Simulation summary

At the r2SCAN meta-GGA level, LaCu₂Sn₂ (P4/nmm) shows a calculated density of 7.79 g/cm^3, an energy above the convex hull of competing phases of -22 meV atom⁻¹, a cohesive energy of the solid of 4.15 eV atom⁻¹ and a N(E_F) of 0.36 per eV per atom.
According to r2SCAN meta-GGA, ZrSi₂O₆ (C2/c) has a cell volume per atom of 13 A^3/atom.
At the r²SCAN+rVV10 level, Rb₂InGe₄As₇ (Cm) shows a calculated density of 4.73 g/cm^3, an energy above the convex hull of competing phases of 38 meV atom⁻¹ and a cohesive energy of the solid of 3.26 eV atom⁻¹.
According to r²SCAN+U, BaMnF₅ (P2₁2₁2₁) has a ΔE_f of -3.5 eV atom⁻¹.
According to r2SCAN meta-GGA, MgCdO₂ (I4₁/amd) has a ΔE_f of -2.0 eV atom⁻¹.
According to r2SCAN meta-GGA, CuHg₂GaS₄(102) (I-42m) has a surface formation energy of 0.4 J/m².
At the r2SCAN meta-GGA level, NbNi₄As₂(201) (P4₂/mnm) (non-spin-polarized) shows a surface formation energy of 1.6 J/m².
According to r2SCAN meta-GGA, Ti₃MoRh (Cmcm) has a ΔE_f of -0.4 eV atom⁻¹.
At the r2SCAN meta-GGA level, SrY₂O₄ (Pnma) shows a ΔE_f of -3.6 eV atom⁻¹.
At the r²SCAN, quasi-harmonic to first order level, Ta₂MnFe₃ (P6₃/mmc) shows a r2SCAN-calculated average linear thermal expansivity at room temperature of 7.2 10⁻⁶/K, a mean α_L (r²SCAN, 300–1000 K) of 7.5 10⁻⁶/K, a mode-averaged Grüneisen parameter at room temperature calculated with the r²SCAN functional of 1.33 and an isochoric temperature derivative of pressure at room temperature from r2SCAN of 3.84 MPa/K.
According to r²SCAN+rVV10, Ag₂SiS₃ (P2₁/c) has a first-step mass loss due to S release of 9.4 %.
At the r2SCAN meta-GGA level, Ag₂MgGeTe₄ (I-4) shows a B_0 of 42 GPa.
At the r2SCAN meta-GGA level, Nb₄FeP (P4/nbm) shows a calculated band gap of 0.0 eV.
At the r2SCAN meta-GGA level, Ti₂Cu₃(107) (I4/mmm) shows a vacuum work function of 4.0 eV.
At the r2SCAN meta-GGA level, TaNbO₄ (I4₁) shows a ΔE_f of -2.8 eV atom⁻¹.
At the r²SCAN+U level, FeZrSbO₆ (P4₂nm) shows a ΔE_f of -2.4 eV atom⁻¹.